DFT results

Calculations on VZr₂Se₂S₄ [C2/m] with HSE12s (remark: doubtful: it includes the strain energy of another functional's geometry) yield a VZr₂S₆–VZr₂Se₆ mixing energy (P3̄1m endmembers as reference) of -19.41 meV per atom.